Simulation summary

HfV2Pd2 in Cmcm by PBEsol → electronic DOS in a window of about ±0.4 eV centered on the Fermi energy 0.937 states/eV per atom, G_Hill 42.27 GPa, Young's modulus (Voigt–Reuss–Hill average) 117.3 GPa, highest zone-center phonon frequency of the computed cell 268.1 1/cm, ΔE_mix vs. I4/mmm V3Pd2 and I4/mmm Hf3Pd2 42.85 meV atom⁻¹, Poisson's ratio (Voigt–Reuss–Hill average) 0.388
AgPS in Pnma, +2.4% biaxial strain in the (001) plane, other dimensions held by SG4 → electronic DOS in a window of about ±0.4 eV centered on the Fermi energy 0.075 states/eV per atom, strain energy per atom 9.323 meV atom⁻¹, mean in-plane stress (negative in compression) 3.028 GPa
ThSiSe in I4/mmm by r2SCAN → electronic DOS in a window of about ±0.4 eV centered on the Fermi energy 0.174 states/eV per atom
Ti8CuRuRh2 in I4/mmm by r2SCAN → electronic DOS in a window of about ±0.4 eV centered on the Fermi energy 0.654 states/eV per atom
FeTaTeSe2 in Pm by r2SCAN+D3(BJ) (remark: not the ground state) → electronic DOS in a window of about ±0.4 eV centered on the Fermi energy 0.338 states/eV per atom, degree of spin polarisation around EF -52.91 %, highest zone-center phonon frequency of the computed cell 305.5 1/cm, maximum site-projected spin moment 3.005 Bohr magnetons, ΔE_mix vs. P21/m FeTaTe3 and P21/m FeTaSe3 5.500 meV atom⁻¹
beta-tin in I4_1/amd, no. 141 by HISS → electronic DOS in a window of about ±0.4 eV centered on the Fermi energy 0.390 states/eV per atom
Nb2Ni in C2/m, no. 12 by PBEsol → electronic DOS in a window of about ±0.4 eV centered on the Fermi energy 0.845 states/eV per atom
BaRhCoAs2 in F222, no. 22 by AM05 → electronic DOS in a window of about ±0.4 eV centered on the Fermi energy 0.793 states/eV per atom
Re2S2TeSe in Imm2, no. 44 by rev-vdW-DF2 → electronic DOS in a window of about ±0.4 eV centered on the Fermi energy 0.157 states/eV per atom, highest zone-center phonon frequency of the computed cell 449.3 1/cm, ΔE_mix vs. F-43m ReSTe and F-43m ReSSe 7.67 meV atom⁻¹
La2Ni8AlSi in Immm, no. 71 by r2SCAN → electronic DOS in a window of about ±0.4 eV centered on the Fermi energy 0.569 states/eV per atom
LiPd2Cu9 in P-3m1 by r2SCAN → electronic DOS in a window of about ±0.4 eV centered on the Fermi energy 0.301 states/eV per atom
PtRuNi2Si2 in P4mm, no. 99 by vdW-DF-C09 → electronic DOS in a window of about ±0.4 eV centered on the Fermi energy 0.734 states/eV per atom